## Zn2STe in R3m, neutral Te vacancy, 28-atom cell, from the pure elements
PBE+D4 results
remark: doubtful: it includes the strain energy of another functional's geometry
ΔE_f: 1.61 eV

## CuAu-I Al0.5In0.5As, neutral Al(i) defect, +2.4% biaxial strain in the (001) plane of the ordered structure, 32-atom supercell, referenced to the pure elements
MACE-MPA-0+D3(BJ) (machine-learned potential) results
ΔE_f: 1.81 eV

## ordered AlP0.75As0.25 in R3m, neutral V(As) defect, relative to the pure elements, supercell of 32 atoms
LAK results
remark: doubtful: it includes the strain energy of another functional's geometry
ΔE_f: 4.67 eV

## Zr4CN3 in Pm-3m, neutral V(Zr) defect (next to 2 C and 4 N), relative to the pure elements, supercell of 32 atoms
PET-MAD-S 1.6 (machine-learned potential) results
ΔE_f: 4.49 eV

## C15 Mg2Pr, neutral Mg(Pr) defect, in the magnesium-rich limit, using a cell of 24 atoms
PET-OMat-S (machine-learned potential) results
ΔE_f: 0.05 eV

## C54 TiSi2, neutral V(Ti) defect, in the titanium-rich limit, using a cell of 36 atoms
DFT (LDA) results
remark: doubtful: it includes the strain energy of another functional's geometry
ΔE_f: 4.17 eV

## ordered Ge2.5Si0.5N4 in Pm, neutral H(i) defect, relative to the pure elements, supercell of 28 atoms
SevenNet-l3i5 (machine-learned potential) results
ΔE_f: 0.73 eV

## RuCuAl4 in I422, neutral H(i) defect, relative to the pure elements, supercell of 24 atoms
DFT-r2SCAN results
remark: doubtful: the cells may differ in a second way, such as a distortion that only some of them made, so their differences needn't come from the stated change
ΔE_f: 0.18 eV

## ordered Sc0.5In0.5N in Amm2, neutral V(In) defect (site 3 of 3), relative to the pure elements, supercell of 24 atoms
DFT-PBE results
ΔE_f: 4.11 eV

## CuCrSe2 in R3m, neutral V(Se) defect (6-fold site), relative to the pure elements, supercell of 28 atoms
PET-OMat-S (machine-learned potential) results
ΔE_f: 2.34 eV

## MgZn5O6 in P3m1, neutral Zn vacancy (site 5 of 5), 36-atom cell, from the pure elements
MACE-MPA-0 (machine-learned potential) results
ΔE_f: 4.56 eV

## In3GaAs2Sb2 in Pm, neutral In vacancy (site 2 of 3), 32-atom cell, from the pure elements
LAK results
remark: doubtful: it includes the strain energy of another functional's geometry
ΔE_f: 1.26 eV

## Hg2SO4 in P2/c, neutral V(S) defect, relative to the pure elements, supercell of 28 atoms
r²SCAN+D4 results
remark: doubtful: it includes the strain energy of another functional's geometry
ΔE_f: 9.09 eV

## LiAlSi in P4/nmm, neutral Si-on-Al antisite, 24-atom cell, from the pure elements
r²SCAN+D4 results
remark: doubtful: it includes the strain energy of another functional's geometry
ΔE_f: 0.84 eV

## beta-ZrNI, neutral V(Zr) defect, relative to the pure elements, supercell of 24 atoms
DFT-r2SCAN results
remark: doubtful: it includes the strain energy of another functional's geometry
ΔE_f: 10.28 eV

## Sn2SSe3 in P3m1, neutral Sn-on-S antisite, 24-atom cell, from the pure elements
revPBE+D3(BJ) results
remark: doubtful: it includes the strain energy of another functional's geometry
ΔE_f: 0.95 eV

## ordered ZnS0.5Se0.5 in R3m, neutral S(Zn) defect (next to 1 S and 3 Se), relative to the pure elements, supercell of 28 atoms
PBE+D3 results
remark: doubtful: it includes the strain energy of another functional's geometry
ΔE_f: 3.37 eV

## Zr4C3N in R-3m, neutral O(i) defect, relative to the pure elements, supercell of 32 atoms
MACE-MPA-0 (machine-learned potential) results
ΔE_f: 0.09 eV

## stannite-type Cu2HgSnSe4, neutral Se(Sn) defect, relative to the pure elements, supercell of 32 atoms
PET-MAD-S 1.6 (machine-learned potential) results
ΔE_f: 2.27 eV

## Ni4As3Se5 in R3, neutral As(Ni) defect (next to 3 As and 3 Se), relative to the pure elements, supercell of 24 atoms
DFT-PBEsol results
ΔE_f: 1.71 eV

## Y3Sc4InN8 in Pm, neutral Y-on-Sc antisite (site 3 of 4), 32-atom cell, from the pure elements
DFT-PBEsol results
remark: doubtful: it includes the strain energy of another functional's geometry
ΔE_f: 0.23 eV

## CsCl-type LiHg, neutral V(Hg) defect, in the mercury-rich limit, using a cell of 32 atoms
DFT-PBEsol results
ΔE_f: 1.04 eV

## ZnO in P42/mnm, neutral O(i) defect, +3% biaxial (001) strain, 32-atom supercell, O-rich conditions
optB86b-vdW results
remark: doubtful: it includes the strain energy of another functional's geometry
ΔE_f: 1.09 eV

## Cd5ZnSe6 in R3, neutral V(Se) defect (site 1 of 4), relative to the pure elements, supercell of 24 atoms
AM05 results
remark: doubtful: it includes the strain energy of another functional's geometry
ΔE_f: 3.04 eV

## GaAlGeO5 in Pc, neutral Ge-on-Ga antisite (6-fold site), 32-atom cell, from the pure elements
AM05 results
remark: doubtful: it includes the strain energy of another functional's geometry
ΔE_f: 2.37 eV

## HfZrTiN3 in P3m1, neutral V(N) defect (next to 3 Ti and 3 Zr), relative to the pure elements, supercell of 24 atoms
DFT-PBEsol results
ΔE_f: 3.24 eV

## SnSiGe2 in R3m, neutral Ge vacancy (next to 1 Si and 3 Sn), 28-atom cell, from the pure elements
DFT-PBEsol results
ΔE_f: 1.24 eV

## Ga2Al3As3Sb2 in Cm, neutral Sb vacancy (next to 4 Al), 30-atom cell, from the pure elements
PET-OMat-S (machine-learned potential) results
ΔE_f: 2.55 eV

## Hf5ZrTiN7 in Cm, neutral V(N) defect (site 7 of 7), relative to the pure elements, supercell of 42 atoms
DFT-PBE results
ΔE_f: 2.62 eV

## MgGa2GeN4 in Pmm2, neutral Ga(Mg) defect, relative to the pure elements, supercell of 32 atoms
DFT-PBEsol results
ΔE_f: 1.55 eV

## ordered GaTe0.25Se0.75 in P3m1, neutral V(Te) defect, relative to the pure elements, supercell of 32 atoms
r²SCAN+D3(BJ) results
remark: doubtful: it includes the strain energy of another functional's geometry
ΔE_f: 2.36 eV

## Sn2Ge5Si5 in Pm, neutral H(i) defect, relative to the pure elements, supercell of 24 atoms
MACE-MPA-0 (machine-learned potential) results
ΔE_f: 0.92 eV